Within HSE06 ΔSCF on r2SCAN geometries, a germanium-for-aluminum substitution adjacent to a hafnium-for-aluminum substitution in wurtzite aluminum nitride in P63mc, no. 186 (charge 0, atom: Hf with 4 N at 2.00 to 2.11 Å, part of the defect) (remark: such values missed their lab check, which had only other elements; the frozen core may make Hf's shifts 10 to 20% too large) is found to have a core-level Hf 4f binding-energy shift (relative to Hf on Al's site at charge +1) of -1.00 eV.
A Hf atom (bonded to 5 O at 1.98 to 2.29 Å; 2.1 Å from the defect's centre; 1.2 Å into the amorphous HfO2 from the SiO2/HfO2 interface nearest the channel's upper face) at an O vacancy (charge 0; 2.7 Å into the amorphous HfO2 from the SiO2/HfO2 interface nearest the channel's upper face) in a stack of HfO2/SiO2/Si(001) was studied in HSE06 ΔSCF (remark: atoms' shifts narrowly missed their lab check; one small model of the interface; a final state kept from drawing electrons into an empty level; the frozen core made Hf's shifts 21% too large in test molecules), where its core-level Hf 4f binding-energy shift (relative to the mean line inside the amorphous HfO2 without the defect) equals -0.87 eV.
A Hf atom (bonded to 5 O at 2.01 to 2.07 Å; bonded to the added O; 2.8 Å into the amorphous HfO2 from the electrode's outer plane) at O on N's site (0.9 Å outside the electrode's outer plane) in a stack of TaN(001)/a-HfO2/TaN(001) MIM structure with 4.8 added oxygen atoms per nm² was studied in PBEsol ΔSCF on r2SCAN geometries (remark: atoms' shifts narrowly missed their lab check; one small model of the interface; the stack has a lower, rebuilt form; without the defect, a final state screened by an electron from the metal, up to 1 eV under the poorly screened one; a final state screened by an electron from the metal, up to 1 eV under the poorly screened one; the frozen core made Hf's shifts 21% too large in test molecules), where its core-level Hf 4f binding-energy shift (relative to the same atom without the defect) equals -0.22 eV, its initial-state part of the Hf 4f shift (relative to the same atom without the defect) equals -0.39 eV and its final-state (screening) part of the Hf 4f shift (relative to the same atom without the defect) equals 0.17 eV.
A Hf atom (bonded to 6 O at 2.00 to 2.20 Å; 2.5 Å from the defect's centre; 4.9 Å into the amorphous HfO2 from the interface) at an O vacancy (charge +2; 3.3 Å into the amorphous HfO2 from the interface) in a stack of amorphous HfO2 on amorphous InGaZnO4 was studied in r2SCAN ΔSCF on HSE06 geometries (remark: atoms' shifts narrowly missed their lab check; one small model of the interface; the frozen core made Hf's shifts 21% too large in test molecules), where its core-level Hf 4f binding-energy shift (relative to the same atom without the defect) equals 0.32 eV.
A fluorine-for-oxygen substitution adjacent to a hafnium-for-yttrium substitution in cubic yttrium oxide (charge 0, on the Y site with 6 O at 2.25 to 2.33 Å, atom: Hf with 5 O at 2.07 to 2.23 Å, part of the defect) was studied in HSE06 ΔSCF on r2SCAN geometries (remark: such values missed their lab check, which had only other elements; the frozen core may make Hf's shifts 10 to 20% too large), where its core-level Hf 4f binding-energy shift (relative to Hf on Y's site at charge +1) equals -1.10 eV.
Within PBEsol ΔSCF on HSE06 geometries, a Hf atom (bonded to 7 O at 2.02 to 2.36 Å; 1.7 Å from the defect's centre; 0.6 Å into the amorphous HfO2 from the interface) at an O vacancy (charge +2; 0.5 Å into the amorphous HfO2 from the interface) in a stack of bilayer of a-HfO2 on top of a-Al2O3 (remark: atoms' shifts narrowly missed their lab check; one small model of the interface; includes a wider rearrangement of the stack; atoms move off their sites; the frozen core made Hf's shifts 21% too large in test molecules) is found to have a core-level Hf 4f binding-energy shift (relative to the mean line inside the amorphous HfO2 without the defect) of 0.70 eV, an initial-state part of the Hf 4f shift (relative to the mean line inside the amorphous HfO2 without the defect) of 0.59 eV and a final-state (screening) part of the Hf 4f shift (relative to the mean line inside the amorphous HfO2 without the defect) of 0.11 eV.
Al on Hf's site next to La on Hf's site in monoclinic HfO2 in P21/c (charge -2, atom: Hf with 7 O at 2.06 to 2.30 Å, 3.3 Å from the defect) was studied in PBEsol ΔSCF on r2SCAN geometries (remark: such values missed their lab check, which had only other elements; the frozen core may make Hf's shifts 10 to 20% too large), where its core-level Hf 4f binding-energy shift (relative to the perfect crystal) equals -0.70 eV.
Within r2SCAN ΔSCF on HSE06 geometries, a Hf atom (bonded to 6 O at 1.99 to 2.31 Å; 5.5 Å from the defect's centre; 1.4 Å into the orthorhombic Hf0.5Zr0.5O2 from the interface) at an O vacancy with added 2 H (charge +4; 0.4 Å into the amorphous SiO2 from the interface) in a stack of orthorhombic Hf0.5Zr0.5O2(100) slab supported on non-crystalline SiO2 (remark: atoms' shifts narrowly missed their lab check; one small model of the interface; the alloy is an ordered stand-in; the passivant doesn't stay bonded at the defect; the frozen core made Hf's shifts 21% too large in test molecules) is found to have a core-level Hf 4f binding-energy shift (relative to the same atom without the defect) of 0.95 eV.